According to r2SCAN, the (010) surface plane of Hf1 N2 Ti1 Zr2 (Amm2) (3.8 Å thick film) has a vacuum work function of 3.48 eV.

At the HSE06 level, the (100) surface of Fe2Al (I4/mmm) (5.7 Å film) shows a vacuum work function of 3.60 eV.

At the PBEsol level, the (100) surface plane of Cu3 Pd2 Y2 (C2/m) (13.3 Å thick film) shows a vacuum work function of 3.44 eV.

At the PBEsol level, the (100) surface plane of Bi2 S1 Sc2 Sr2 (I4/mmm) (12.2 Å thick film) shows a vacuum work function of 3.00 eV.